First-principles data

Ti3MoSi2 in No. 65 / DFT (PBEsol) / E_form -0.62 eV atom⁻¹